Calculated properties

At the DFT (r2SCAN) level, a neutral Ca vacancy in BaCaGa2Si2 (P63/mmc) (36-atom cell, from the pure elements) shows a formation enthalpy of 2.68 eV.
At the DFT (LDA) level, neutral antisite Sc on the Pt sublattice (site 2 of 2) in ScPt2Zn (I-4m2) (pure-element reservoirs, 36-atom supercell) (remark: doubtful: it includes the strain energy of another functional's geometry) shows a formation enthalpy of 0.32 eV.